First-principles data

* Sc$_{2}$VO$_{4}$(AsO$_{4}$) in I-4m2, #119, p-type carriers: HSE06+SOC 900 K Seebeck coefficient when doped to 1e+18 carriers per cubic centimeter 839 μV/K, 900 K Seebeck coefficient when doped to 1e+19 carriers per cubic centimeter 640 μV/K, 900 K Seebeck coefficient when doped to 1e+20 carriers per cubic centimeter 443 μV/K, 900 K Seebeck coefficient when doped to 1e+21 carriers per cubic centimeter 253 μV/K
* Al2SbAs in I-42d, holes: r2SCAN+SOC 900 K Seebeck coefficient when doped to 1e+18 carriers per cubic centimeter 653 μV/K, 900 K Seebeck coefficient when doped to 1e+19 carriers per cubic centimeter 456 μV/K, 900 K Seebeck coefficient when doped to 1e+20 carriers per cubic centimeter 266 μV/K, 900 K Seebeck coefficient when doped to 1e+21 carriers per cubic centimeter 116 μV/K
* Ba$_{2}$NbN$_{3}$ in C2/c, #15, mobile electrons: r2SCAN+SOC 900 K Seebeck coefficient when doped to 1e+18 carriers per cubic centimeter -668 μV/K, 900 K Seebeck coefficient when doped to 1e+19 carriers per cubic centimeter -470 μV/K, 900 K Seebeck coefficient when doped to 1e+20 carriers per cubic centimeter -276 μV/K, 900 K Seebeck coefficient when doped to 1e+21 carriers per cubic centimeter -124 μV/K
* Mg$_{4}$ZnSe$_{5}$ in R3m, #160, p-type carriers: r2SCAN+SOC 900 K Seebeck coefficient when doped to 1e+18 carriers per cubic centimeter 660 μV/K, 900 K Seebeck coefficient when doped to 1e+19 carriers per cubic centimeter 463 μV/K, 900 K Seebeck coefficient when doped to 1e+20 carriers per cubic centimeter 275 μV/K, 900 K Seebeck coefficient when doped to 1e+21 carriers per cubic centimeter 139 μV/K
* Li$_{2}$AuIn in F-43m, #216, p-type carriers: r2SCAN+SOC (remark: The undoped crystal's own electrons and holes change the coefficient by 10 μV/K or more up to 10²⁰ per cm³ at 300 K, up to 10²¹ at 600 K and up to 10²¹ at 900 K, and the second set's often at heavier doping and lower temperature too. Those values, of which some even have their sign reversed, hang on the overlap, and on giving electrons and holes the same relaxation time. r2SCAN can close a real gap. HSE06 gives these bands no gap) 900 K Seebeck coefficient when doped to 1e+18 carriers per cubic centimeter -1 μV/K, 900 K Seebeck coefficient when doped to 1e+19 carriers per cubic centimeter -1 μV/K, 900 K Seebeck coefficient when doped to 1e+20 carriers per cubic centimeter -1 μV/K, 900 K Seebeck coefficient when doped to 1e+21 carriers per cubic centimeter -2 μV/K
* bixbyite In2O3 in Ia-3, electrons: r2SCAN+SOC 900 K Seebeck coefficient when doped to 1e+18 carriers per cubic centimeter -435 μV/K, 900 K Seebeck coefficient when doped to 1e+19 carriers per cubic centimeter -243 μV/K, 900 K Seebeck coefficient when doped to 1e+20 carriers per cubic centimeter -89 μV/K
* YBi$_{2}$O$_{4}$Br in P4/mmm, #123, p-type carriers: r2SCAN+SOC 900 K Seebeck coefficient when doped to 1e+18 carriers per cubic centimeter 745 μV/K, 900 K Seebeck coefficient when doped to 1e+19 carriers per cubic centimeter 547 μV/K, 900 K Seebeck coefficient when doped to 1e+20 carriers per cubic centimeter 351 μV/K, 900 K Seebeck coefficient when doped to 1e+21 carriers per cubic centimeter 168 μV/K
* Sr$_{3}$AlO$_{4}$F in I4/mcm, #140, p-type carriers: r2SCAN+SOC 900 K Seebeck coefficient when doped to 1e+18 carriers per cubic centimeter 799 μV/K, 900 K Seebeck coefficient when doped to 1e+19 carriers per cubic centimeter 600 μV/K, 900 K Seebeck coefficient when doped to 1e+20 carriers per cubic centimeter 402 μV/K, 900 K Seebeck coefficient when doped to 1e+21 carriers per cubic centimeter 204 μV/K
* In(NH$_{3}$)(NH$_{2}$)F$_{2}$ in P2$_{1}$/c, #14, p-type carriers: r2SCAN+SOC 900 K Seebeck coefficient when doped to 1e+18 carriers per cubic centimeter 753 μV/K, 900 K Seebeck coefficient when doped to 1e+19 carriers per cubic centimeter 555 μV/K, 900 K Seebeck coefficient when doped to 1e+20 carriers per cubic centimeter 356 μV/K, 900 K Seebeck coefficient when doped to 1e+21 carriers per cubic centimeter 156 μV/K
* Ca$_{6}$TiO$_{8}$ in Fm-3m, #225, p-type carriers: r2SCAN+SOC 900 K Seebeck coefficient when doped to 1e+18 carriers per cubic centimeter 866 μV/K, 900 K Seebeck coefficient when doped to 1e+19 carriers per cubic centimeter 668 μV/K, 900 K Seebeck coefficient when doped to 1e+20 carriers per cubic centimeter 470 μV/K, 900 K Seebeck coefficient when doped to 1e+21 carriers per cubic centimeter 273 μV/K
* CaSnO$_{3}$ in Imma, #74, mobile electrons: HSE06+SOC 900 K Seebeck coefficient when doped to 1e+18 carriers per cubic centimeter -508 μV/K, 900 K Seebeck coefficient when doped to 1e+19 carriers per cubic centimeter -312 μV/K, 900 K Seebeck coefficient when doped to 1e+20 carriers per cubic centimeter -135 μV/K
* BaCa$_{6}$O(PO$_{4}$)$_{4}$ in R-3m, #166, p-type carriers: r2SCAN+SOC (remark: The holes are so heavy that they may hop rather than move in bands, which the calculation assumes) 900 K Seebeck coefficient when doped to 1e+18 carriers per cubic centimeter 817 μV/K, 900 K Seebeck coefficient when doped to 1e+19 carriers per cubic centimeter 619 μV/K, 900 K Seebeck coefficient when doped to 1e+20 carriers per cubic centimeter 420 μV/K, 900 K Seebeck coefficient when doped to 1e+21 carriers per cubic centimeter 215 μV/K
* Cu$_{2}$In$_{2}$SeS$_{3}$ in C2, #5, p-type carriers: HSE06+SOC 900 K Seebeck coefficient when doped to 1e+18 carriers per cubic centimeter 717 μV/K, 900 K Seebeck coefficient when doped to 1e+19 carriers per cubic centimeter 537 μV/K, 900 K Seebeck coefficient when doped to 1e+20 carriers per cubic centimeter 341 μV/K, 900 K Seebeck coefficient when doped to 1e+21 carriers per cubic centimeter 158 μV/K
* CaBi$_{2}$O$_{4}$ in C2/m, #12, mobile electrons: HSE06+SOC 900 K Seebeck coefficient when doped to 1e+18 carriers per cubic centimeter -572 μV/K, 900 K Seebeck coefficient when doped to 1e+19 carriers per cubic centimeter -375 μV/K, 900 K Seebeck coefficient when doped to 1e+20 carriers per cubic centimeter -188 μV/K
* MoO$_{3}$ in Pna2$_{1}$, #33, mobile electrons: HSE06+SOC 900 K Seebeck coefficient when doped to 1e+18 carriers per cubic centimeter -730 μV/K, 900 K Seebeck coefficient when doped to 1e+19 carriers per cubic centimeter -532 μV/K, 900 K Seebeck coefficient when doped to 1e+20 carriers per cubic centimeter -335 μV/K, 900 K Seebeck coefficient when doped to 1e+21 carriers per cubic centimeter -147 μV/K
* CsCdAuS2 in Cmme, holes: HSE06+SOC 900 K Seebeck coefficient when doped to 1e+18 carriers per cubic centimeter 710 μV/K, 900 K Seebeck coefficient when doped to 1e+19 carriers per cubic centimeter 512 μV/K, 900 K Seebeck coefficient when doped to 1e+20 carriers per cubic centimeter 318 μV/K, 900 K Seebeck coefficient when doped to 1e+21 carriers per cubic centimeter 143 μV/K